Simulation summary

1. Si(100)-(2×1) with one OH and one H per dimer, all OH on the same side of the dimer row, reaction O-H* + O-Hf(NEtMe)3* → (O)2Hf(NEtMe)2* + HNEtMe (later ligand exchange; following O-H* + Hf(NEtMe)4 → O-Hf(NEtMe)3* + HNEtMe; the grafted Hf is bonded to one O of the surface), 1.18 nm² supercell: r2SCAN+rVV10 (remark: may be largely strain) zero-point correction to the reaction energy (to the separated products) 0.05 eV
2. clean W(110), reaction MoCl4* → MoCl3* + Cl* (further dissociation; following MoCl5 → MoCl4* + Cl*; the grafted Mo is bonded to four W of the surface), 1.13 nm² supercell: r2SCAN+rVV10 (remark: a structure isn't fully relaxed) zero-point correction to the reaction energy 0.00 eV
3. hydroxylated m-ZrO2(001) (7.5 bridging OH nm⁻²), reaction O-H* + O-HfCl3* → (O)2HfCl2* + HCl (later ligand exchange; following O-H* + HfCl4 → O-HfCl3* + HCl; the grafted Hf is bonded to two O and one OH of the surface), 1.07 nm² supercell: r2SCAN+rVV10 zero-point correction to the reaction energy (to the separated products) -0.13 eV
4. hydrogen-passivated silicon (111) surface outside the reaction site, reaction Br* + H* → HBr(g) (recombinative desorption) at two neighbouring top atoms (Si-Br and Ge-H), 1.15 nm² supercell: r2SCAN+rVV10 (remark: a state with two lone dangling bonds may have a lower, spin-polarized form) zero-point correction to the reaction energy (to the separated products) -0.07 eV
5. β-Si3N4(0001) terminated with 6.0 NH2 and 6.0 NH groups per nm², reaction N-SiH2I* + H → N-SiHI* + H2 (hydrogen abstraction by a radical; following N-H* + SiH2I2 → N-SiH2I* + HI; the grafted Si is bonded to one NH of the surface), cell area 1.50 nm²: r2SCAN+rVV10 zero-point correction to the reaction energy (from the separated reactants to the separated products) 0.02 eV
6. bare AlN(10-10), etch step F2(g) → F (on 1 Al) + F (on 1 N) (F2 breaking its F-F bond), 0.93 nm² cell: r2SCAN+rVV10 zero-point correction to the reaction energy (from the separated reactants to the product) 0.04 eV
7. a-SiCN:H (39 at.% H, Si36N22C28H54), reaction Si-H + H2 → Si-H + H2 of one molecule with one Si-H bond, at one 1.49 Å Si–H bond selected for a low transition-state energy, attacked Si coordinated by 1 H, 2 N and 1 C, leaving H by 1 Si: r2SCAN+rVV10 (remark: the glass is a bond-switching model; an exchange, so it measures only a rearrangement of the glass) zero-point correction to the reaction energy (from the free gas and the empty glass, with the by-product removed to the gas) 0.00 eV
8. non-crystalline Al2O3 with 7.2 F atoms per square nanometre, ligand transfer F* + Si(CH3)4 → CH3* + SiF(CH3)3, which hands CH3 to a top Al atom (originally bonded to 2 O and 2 F), 1.11 nm² supercell: r2SCAN+rVV10 (remark: one patch of a glass that a learned potential made; the product has a lower form; the surface is metastable, as it has a lower form) zero-point correction to the reaction energy (from the separated reactants to the separated products) -0.01 eV
9. otherwise adsorbate-free Si(001)-(2×1), reaction H* + H* → H2(g) (recombinative desorption) at neighbouring atoms of two dimers in one row (Si-H and C-H), 2.36 nm² supercell: r2SCAN+rVV10 (remark: a state with two lone dangling bonds may have a lower, spin-polarized form) zero-point correction to the reaction energy (to the separated products) -0.23 eV
10. HfO2 in the amorphous state, reaction Hf-O + CH3OH → Hf-OCH3 + H-O of one molecule with one Hf-O bond, one scissile bond of 1.92 Å selected for a low-lying transition state, with 7 O around the target Hf and 2 Hf around the leaving O, whose other bond is at 113° to it: r2SCAN+rVV10 (remark: a learned potential made the glass; other bonds change too; the molecule falls apart with no barrier; the attacked bond doesn't fully break) zero-point correction to the reaction energy (from the free gas and the empty glass) 0.14 eV
11. slab of GaN(10-10) with one OH adsorbed at each top-layer Ga site and one H at each top-layer N site, etch step *Ga + *OH + HI(g) → *Ga-I + H2O(g) (HI turning OH into H2O), cell area 0.99 nm²: r2SCAN+rVV10 zero-point correction to the reaction energy (from the separated reactants to the separated products) 0.07 eV
12. clean Mo(110), etch step ClF3(g) → Cl (on 3 Mo) + 3 F (each on 3 Mo) (ClF3 breaking its Cl-F bond), 1.12 nm² supercell: r2SCAN+rVV10 zero-point correction to the reaction energy (from the separated reactants to the product) -0.01 eV
13. bare MgO(100), etch step HF(g) → F (on 1 Mg) + H (on 1 O) (HF splitting its H-F bond, starting over Mg and O), 1.41 nm² cell: r2SCAN+rVV10 zero-point correction to the reaction energy (from the separated reactants to the product) 0.08 eV
14. clean Si(001)-2x1 with its in-plane lattice constant changed by +1.5%, reaction N (adatom) + Si (top layer) → N (top layer) + Si (adatom) (an adatom's exchange into the top layer), 2.44 nm² supercell: r2SCAN+rVV10 zero-point correction to the reaction energy -0.03 eV
15. clean Si(001)-2×1, with its top layer of Ge, reaction In (adatom) + Ge (top layer) → In (top layer) + Ge (adatom) (an adatom's exchange into the top layer), 2.36 nm² cell: r2SCAN+rVV10 zero-point correction to the reaction energy -0.01 eV
16. OH-terminated amorphous InGaZnO4 (6.9 OH/nm²), reaction O-H* + O-SiH2Cl* → (O)2SiH2* + HCl (later ligand exchange; following O-H* + SiH2Cl2 → O-SiH2Cl* + HCl; the grafted Si is bonded to one O of the surface), 1.16 nm² supercell: r2SCAN+rVV10 (remark: may be largely strain; one patch of a glass that a learned potential made) zero-point correction to the reaction energy (to the separated products) -0.11 eV